Calculated properties

formula, space group, case, theory, remark, result
tetragonal HfTiGe₂O₈, "I4̄2m, #121", lattice parameters set to HfTiZr₂O₈ values, DFT-PBEsol, -, average nearest-neighbour interatomic distance 1.932 Å; mean Ge-site bond distance (CN = 4) 1.963 Å
rhombohedral PdCoOS, "R3m, #160", "biaxially strained by +2% in the (112̄0) plane, cell otherwise fixed", DFT-PBEsol, -, average nearest-neighbour interatomic distance 2.045 Å; minimum distance from O to its nearest neighbors 2.015 Å; maximum distance from O to its first-shell neighbors 2.038 Å
Hf2PtZn, P4mm, on the lattice of Ti2PtZn, DFT-PBE, -, average nearest-neighbour interatomic distance 2.679 Å; mean Hf-site bond distance (CN = 14) 2.959 Å
tetragonal KLaTiO₄, "P4/nmm, #129", "biaxially strained by +2% in the (001) plane, cell otherwise fixed", DFT-PBEsol, -, average nearest-neighbour interatomic distance 2.123 Å; minimum distance from K to its nearest neighbors 2.767 Å; maximum distance from K to its first-shell neighbors 2.893 Å
Ga4AlP5, R3m, on the lattice of In4AlP5, DFT-PBE, -, average nearest-neighbour interatomic distance 2.537 Å; mean Ga-site bond distance (CN = 4) 2.543 Å
orthorhombic HfSiO₄, "Cmmm, #65", lattice parameters set to TiSiO₄ values, DFT-PBEsol, -, average nearest-neighbour interatomic distance 1.786 Å; mean Hf-site bond distance (CN = 6) 1.989 Å
monoclinic Ca₂SiO₄, "P2₁/c, #14", "-4.5% [100] uniaxial strain, lateral dimensions fixed", DFT-PBEsol, -, average nearest-neighbour interatomic distance 1.808 Å; minimum distance from Ca to its nearest neighbors 2.243 Å; maximum distance from Ca to its first-shell neighbors 2.563 Å
monoclinic ZrCl₄, "P2/c, #13", -, r2SCAN+D3(BJ), doubtful, average nearest-neighbour interatomic distance 2.393 Å
monoclinic Te₂As₂S, "C2/m, #12", "biaxially strained by +2.4% in the (100) plane, cell otherwise fixed", PBE+D3(BJ), -, average nearest-neighbour interatomic distance 2.637 Å; minimum distance from Te to its nearest neighbors 2.697 Å; maximum distance from Te to its first-shell neighbors 3.086 Å
trigonal CdHgTe₂, "P3m1, #156", applied [112̄0]–[11̄00] shear of +3.6%, DFT-PBE, -, average nearest-neighbour interatomic distance 2.867 Å; minimum distance from Hg to its nearest neighbors 2.868 Å; maximum distance from Hg to its first-shell neighbors 2.888 Å
tetragonal GeIn₂S₂Te₂, "I4̄m2, #119", lattice parameters set to GeAs₂S₂Te₂ values, DFT-r2SCAN, -, average nearest-neighbour interatomic distance 2.722 Å; mean In-site bond distance (CN = 6) 2.756 Å
orthorhombic MnFe₂Ni₉, "Cmmm, #65", "biaxially strained by -1.5% in the (001) plane, cell otherwise fixed", DFT-PBEsol, -, average nearest-neighbour interatomic distance 2.422 Å; minimum distance from Ni to its nearest neighbors 2.416 Å; maximum distance from Ni to its first-shell neighbors 2.466 Å